Computed values

Q: What does HSE06 hybrid DFT give for Ag_Zn-Si_Zn in zincite (ZnO) (charge +2, spin 1/2, about C1 symmetry, nucleus: Zn with 4 O at 1.96 to 1.98 Å, 3.1 Å from the atom with the most spin) (remark: the isotropic part lacks core polarization)?
A: The isotropic hyperfine coupling constant of ⁶⁷Zn is -6.93 MHz and the axial component (A∥ − A_iso)/2 of the ⁶⁷Zn hyperfine tensor is -1.21 MHz.